Computed values

Task: estimate the r2SCAN ΔSCF on r2SCAN+rVV10 geometries result for a C atom (bonded to O and 2 C, and to Ge of the surface) of intact adsorbed acetylacetone (enol) on uncovered (100) face of Si0.5Ge0.5, reconstructed into asymmetric dimers with primitive (2×2) periodicity (coverage = 0.82/nm2) (remark: not checked against measurements; one random arrangement of the alloy).
Answer: C 1s core-level shift relative to C bonded to O and 2 C in gas-phase Hacac (heavy-atom neighbors at 1.25, 1.43 and 1.50 Å) -2.36 eV, initial-state part of the C 1s shift (relative to C bonded to O and 2 C in gaseous Hacac, 1.25, 1.43 and 1.50 Å from its heavy neighbours) 0.21 eV and final-state (screening) part of the C 1s shift (relative to C bonded to O and 2 C in gaseous Hacac, 1.25, 1.43 and 1.50 Å from its heavy neighbours) -2.57 eV

Task: estimate the PBEsol result for the band of the bend of OH bonded to two Hf (mixed with the Hf-O stretch of OH bonded to two Hf; the 6th highest in wavenumber of 6 such; one mode per cell) at the reacting site before the step O-H* + O-HfCl3* → (O)2HfCl2* + HCl (earlier: HfCl4 binds at O-H and loses Cl as HCl) on amorphous HfO2 with 6.7 OH per nm² (1.2 nm² cell) (remark: such values missed their lab check in r2SCAN+rVV10; one small patch, and a learned potential made the glass).
Answer: harmonic wavenumber 481 cm⁻¹